DFT results

- cassiterite (stannic oxide), Ni substitutional on Sn, charge -1, spin 3/2, about D2h symmetry, nucleus: Ni with 6 O at 2.00 to 2.03 Å, part of the defect and with the most spin: HSE06 (remark: transition-metal guests' couplings missed their lab check; the ground state is unsure; much of the isotropic part may be the PAW potential's error; the orbital term is left out, and may be large) ⁶¹Ni A-tensor principal value (smallest in magnitude) 50.5 MHz, intermediate-magnitude principal value of the ⁶¹Ni hyperfine tensor 62.7 MHz, principal component of A(⁶¹Ni) with the largest absolute value 106 MHz, core spin-polarization part of the ⁶¹Ni Fermi contact interaction 73.5 MHz